Calculated properties

## Ru(10-11) with adsorbed cyclo-C(CH2CH3)CH2CH2CHCH
rev-vdW-DF2 results
shortest adsorbate-to-substrate C–Ru bond distance: 2.17 angstrom
shortest adsorbate-to-substrate H–Ru bond distance: 1.84 angstrom
largest C-C bond length inside the adsorbate: 1.54 angstrom
intra-adsorbate C–H bond length: 1.20 angstrom